Computed values

Within binary-encounter-Bethe (BEB) theory on Hartree-Fock orbitals with an ωB97M-V threshold, gaseous WCl4(NH2) (name: amidotetrachlorotungsten) (remark: not checked against measurements; Hartree-Fock's electronic state may differ from DFT's) is found to have a peak value of the total electron ionisation cross-section Q_ion of 18.3 Å² and a position of the maximum in the electron ionisation cross-section of 74 eV.
Hydrogen displaced off-center from the silicon lattice site in orthorhombic TiSi2 [No. 70] (axes labelled so that c > b > a) was studied in r2SCAN + defect scattering theory (remark: not checked against measurements), where its Δρ_0,avg/c in the dilute limit equals 27.3 μΩ cm per at.%, its a-axis residual resistivity per atomic percent in the dilute limit equals 25.3 μΩ cm per at.%, its b-axis residual resistivity per atomic percent in the dilute limit equals 25.1 μΩ cm per at.% and its out-of-plane (c-axis) residual resistivity per at.%, dilute limit equals 31.5 μΩ cm per at.%.
Within PBEsol + Boltzmann transport, hcp Ru(11-20) roughened by 0.25 monolayer of its own atoms on random lattice sites (mean over 2 configurations, 80 Å² surface unit cell) (remark: the same calculation in r2SCAN missed its lab check) is found to have a non-specularity 1 − p of electron scattering (0 if specular) of 0.775, a resistivity size-effect coefficient per surface, Δρ × t, thick-film limit, average over current directions of 5.99 μΩ cm nm, a resistivity size-effect coefficient per surface, Δρ × t, thick-film limit, transport along [0001] of 3.19 μΩ cm nm and a resistivity size-effect coefficient per surface, Δρ × t, thick-film limit, transport along [1-100] of 8.80 μΩ cm nm.
the wet-etch step in which F⁻(aq) cleaves the Si-Si bond of Si(SiH3)(SnH3)(OH)-SiH3 (cluster model of SiGeSn) (plus 3 explicit H2O, etchant conc. 1 M, proceeding associatively) was studied in ωB97M-V/C-PCM//B3LYP-D4 (remark: this method missed its lab check), where its Gibbs energy change ΔG for forming the prereaction complex from the separated reactants at 25 °C equals 23.2 kJ/mol, its activation free energy from the separated reactants to the first transition state (Si–F bond formation) at 25 °C equals 30.3 kJ/mol, its G_rel of the 1st intermediate (adduct, T = 25 °C, referenced to separated reactants) equals 5.0 kJ/mol, its ΔG_TS2 (Si-Si breaking, T = 25 °C, relative to the free reactants) equals 62.6 kJ/mol, its ΔG of the second intermediate vs. separated reactants (bond broken, new group bound to the center, 25 °C) equals 53.0 kJ/mol and its ΔG(TS3, H transfer) vs. separated reactants at 25 °C equals 54.2 kJ/mol.
Within rev-vdW-DF2, solid NbOCl3 (chain structure, space group P-421m, 4 formula units per primitive cell) (remark: this method missed its lab check on differences between like compounds; melting and decomposition are ignored; the crystal's vibrations may need more k-points; this functional's sublimation energies depend on the pseudopotentials) is found to have a log10 of the 25 °C saturation vapor pressure in Pa of -4.9, a log10 of the 125 °C saturation vapor pressure in Pa of 0.2, a log10 of the 175 °C saturation vapor pressure in Pa of 1.9, a log10 of the 225 °C saturation vapor pressure in Pa of 3.2 and a sublimation temperature T_sub at a vapour pressure of 1 mmHg of 455 K.
Within PBE0-D3(BJ), the gas-phase reaction TiH(NMe2)3 → Ti(NMe2)2 + HNMe2 (remark: not checked against measurements) is found to have a 298 K reaction enthalpy of 230.1 kJ/mol and a molar reaction entropy Δ_rS_m at 298 K and 1 bar of 187 J/(mol K).
the dissociative (e,2e) reaction of gas-phase ZrClBr3 leading to neutral ZrClBr2 and the Br⁺ ion was studied in CCSD(T)//ωB97X-D3(BJ) (remark: not checked against measurements), where its reaction threshold energy from thermochemistry at 0 K equals 15.87 eV.
β-Ga2O3 (C2/m) with Br on 5.56% of the O sites (3.2×10²¹ cm⁻³) (periodic array of neutral dopants, site beside 3 Ga (1 of them tetrahedral), at the undoped r2SCAN lattice, no spin-orbit coupling) was studied in LAK on r2SCAN geometries (remark: the same calculation in HSE06 missed its lab check; forms that distort the whole host were lower), where its m*_opt along a (rigid-band model of the undoped host at the same electron density) equals 0.614 m0, its rigid-band electron optical mass along [010] of the dopant-free host at the same carrier concentration equals 0.578 m0 and its Drude optical mass along a × b for the undoped host bands rigidly filled with the same number of conduction electrons equals 0.570 m0.
Within DFT (LDA), a perovskite superlattice with SrTiO3 and LaScO3 layered parallel to the (111) plane (alternating 3 and 1 cation planes, zero stress) (remark: not checked against measurements) is found to have an energy with respect to 0.75 SrTiO3 + 0.25 LaScO3 in their perovskite phases of 23.2 meV per formula unit.
Within scalar-relativistic PBE0, an isolated pair of neutral Ni and Bi atoms (lowest electronic state found, relative to the separate atoms) (remark: not checked against measurements; lacks spin-orbit coupling, which matters here) is found to have an interaction energy at a separation of 1.6 Å of 11.81 eV, an interaction energy at a separation of 1.8 Å of 3.537 eV, an interaction energy at a separation of 2 Å of -0.058 eV and an interaction energy at a separation of 2.2 Å of -1.476 eV.
Ga_Al in tetragonal CuAl2 [No. 140] was studied in DFT (r2SCAN) (remark: not checked against measurements), where its formation energy relative to the most stable Ga site in the extreme Cu-rich limit, where a native defect has zero formation energy equals 0.00 eV, its formation energy relative to the most stable Ga site in the extreme Al-rich limit, where a native defect has zero formation energy equals 0.26 eV and its formation energy relative to the most stable Ga site, at the midpoint of the chemical potential range equals 0.00 eV.
an isolated pair of neutral Cs and La atoms (lowest electronic state found, classical scattering by the repulsive part of the potential, by centre-of-mass energy) was studied in scalar-relativistic LDA (remark: not checked against measurements), where its transport cross section at 100 eV equals 6.74 Å², its transport cross section at 300 eV equals 4.07 Å², its transport cross section at 1000 eV equals 2.17 Å² and its transport cross section at 3000 eV equals 1.14 Å².
Within RPBE on rescaled rev-vdW-DF2 geometries, Sc-terminated ScSi(010) with one Si atom 0.4 Å below the surface replaced by B (axes c < a < b) (remark: the same calculation in rev-vdW-DF2 missed its lab check on pure metals; run without spin, though it may be magnetic) is found to have a substitutional impurity formation energy (μ_B set by gaseous BH3 minus 3/2 H2, μ_Si by bulk solid Si) of 0.12 eV.
A N_O-V_Zn pair in monoclinic InGaZnO4 [No. 10] (Ga and Zn ordered in rows, charge -2, spin 1/2, on the O site with 2 Ga and 2 Zn at a mean 2.03 Å, about Cs symmetry, nucleus: O with 2 Ga at 1.81 to 1.97 Å and 1 Zn at 1.91 Å, 2.84 Å from the atom with the most spin, mean of 2 alike) was studied in hybrid DFT (HSE06), where its ¹⁷O A-tensor eigenvalue of smallest magnitude equals -6.45 MHz, its ¹⁷O principal hyperfine coupling constant (middle by magnitude) equals -6.65 MHz, its principal component of A(¹⁷O) with the largest absolute value equals -16.9 MHz and its A_iso^core(¹⁷O) equals 2.43 MHz.
An O atom (bonded to 1 In and 3 Zn; to 1 In and 4 Zn without the defect; 2.91 Å from the defect) at an O vacancy holding one H (charge -1; as H on metal; the missing O was bonded to 2 In, 1 Ga and 1 Zn; nearest metals Zn at 1.9 Å, Ga at 2.0 Å, In at 2.1 Å, In at 2.4 Å and Ga at 3.4 Å) in amorphous multicomponent oxide with In, Ga and Zn cations in a mole ratio of 3:1:2 was studied in DFT (r2SCAN) (remark: such values missed their lab check; a learned potential made the glass; it may ionize in a larger cell; metals trap two of the electrons, and in HSE06 such forms are almost never as stable as charge +1), where its ¹⁷O C_Q equals 1.66 MHz and its asymmetry parameter of the nuclear quadrupole interaction equals 0.77.
the reaction cyclo[CH(SiH)CHCHCHCH]* → cyclo[CH(Si)CHCHCHCH]* + H* on Si-terminated ZrSi2(021) (axes c < a < b) was studied in rev-vdW-DF2 (remark: not checked against measurements), where its reaction energy for separately adsorbed reactants and products equals -0.48 eV.
Mg_Si in alpha-quartz SiO2 (charge -1, spin 1/2, about C1 symmetry, nucleus: Si with 4 O at 1.60 to 1.62 Å, 3.5 Å from the atom with the most spin) was studied in PBEsol on HSE06 geometries (remark: HSE06, which gave the structure, may spread the hole too far; the isotropic part lacks core polarization), where its isotropic part of the ²⁹Si hyperfine tensor equals 1.72 MHz and its anisotropic part b of the silicon-29 hyperfine interaction (where A∥ = a + 2b) equals -0.33 MHz.
Within r2SCAN+rVV10, the reaction Mo(PhEt)2 → C16H19Mo* + H* (by C-H scission, on the surface's metal atoms; Mo(PhEt)2 = bis(ethylbenzene)molybdenum) at a full inhibitor layer of bis(dimethylamino)dimethylsilane (bound by SiMe2(NMe2)2 → SiC4H12N* + C2H6N*; 1.1 per nm²) on bare TiN(100) (1.78 nm² cell) (remark: not checked against measurements; a structure isn't fully relaxed) is found to have an E_TS − E(separated reactants) of 1.05 eV, an increase in TS energy caused by the inhibitor, relative to the uninhibited surface, each at its best site of 1.12 eV and an energy change of reaction from isolated reactants to adsorbed products of 0.97 eV.
tBuNH2 adsorbed on hydroxylated α-Al2O3(0001), with 15.3 bridging OH per nm² (0.73 intact molecules per nm²) was studied in r2SCAN+rVV10 (remark: not checked against measurements), where its E_ads (negative for stable adsorption) equals -0.66 eV.
Within RPBE-D3//r2SCAN+rVV10, atomic N adsorbed on hydroxylated bixbyite In2O3(111), with 3.4 bridging OH per nm² (surface concentration 0.56E14 cm-2) (remark: not checked against measurements; the gap nearly closes, so it's sensitive to the cell and method; a bond of the surface opens) is found to have an E_ads (negative for stable adsorption) of -2.13 eV and an adsorption energy using one-half the total energy of free N2 as the zero of 2.92 eV.
A C atom (bonded to 3 F and C) of intact adsorbed CF3COOH on clean Mo(110) (areal coverage of 0.89 per square nanometer) was studied in r2SCAN+rVV10, where its minimum bond distance r_min(C–F) equals 1.34 angstrom, its distance from C to its farthest bonded F neighbor equals 1.36 angstrom, its C–C bond length equals 1.52 angstrom and its vertical offset Δz from the highest non-H atom of the pre-adsorption surface equals 3.3 angstrom.
electron-impact dissociative attachment of HNO3 gas forming HONO and O⁻ (parent molecule: nitric acid) was studied in ωB97M-V//ωB97X-D3(BJ) (remark: not checked against measurements), where its reaction threshold energy from thermochemistry at 0 K equals 1.67 eV.
An O atom (neighbours Ga at 1.83 Å (which has 4 O), Zn at 1.92 Å (4 O), In at 2.17 Å (5 O), In at 2.63 Å (6 O); 2.9 Å from the defect) at an O vacancy (charge +2; the missing O was bonded to 2 In and 1 Ga; nearest metals In at 2.3 Å, Ga at 2.4 Å, In at 2.4 Å, In at 2.7 Å and Ga at 3.5 Å) in amorphous In-Ga-Zn oxide (In:Ga:Zn = 2:1:1) was studied in LAK on r2SCAN geometries (remark: such values missed their lab check; a learned potential made the glass; includes a lasting rearrangement of the glass), where its ¹⁷O C_Q equals 4.06 MHz and its asymmetry parameter of the nuclear quadrupole interaction equals 0.32.
Within ωB97M-V/C-PCM//B3LYP-D4, the silicon nitride wet-etch step in which aqueous F⁻ with NH4⁺ breaks the Si-N bond of the model cluster Si(NH2)3-N(SiH3)2 (associative reaction path, 1 M etchant as a preformed complex, 3 added explicit waters) (remark: this method missed its lab check) is found to have a Gibbs energy change ΔG for forming the prereaction complex from the separated reactants at 25 °C of 29.1 kJ/mol, a first transition-state free energy with respect to infinitely separated reactants (silicon–oxygen bond formation and hydrogen transfer, 25 °C) of 63.7 kJ/mol, a G_rel of the 1st intermediate (adduct, T = 25 °C, referenced to separated reactants) of 10.3 kJ/mol, a G_rel of the 2nd TS (H transfer, 25 °C, reference: reactants at infinite separation) of 23.6 kJ/mol, a ΔG of the second intermediate vs. separated reactants (adduct, 25 °C) of -10.4 kJ/mol and a Gibbs energy ΔG of transition state 3 (silicon–fluorine bond formation) at 25 °C with respect to the reactants at infinite separation of 24.1 kJ/mol.